DFT results

- diamond cubic Si (space group Fd-3m), B on Si's site next to Ga on Si's site, charge -1, spin 1/2, about C3v symmetry, nucleus: Si with 4 Si at 2.36 to 2.37 Å, 6.08 Å from the atom with the most spin, mean of 3 alike: HSE (remark: probably depends on the cell's size; the isotropic part lacks core polarization) principal ²⁹Si hyperfine value (smallest in size) -2.03 MHz, principal ²⁹Si hyperfine value (middle in size) -2.19 MHz, principal ²⁹Si hyperfine value (largest in size) -12.2 MHz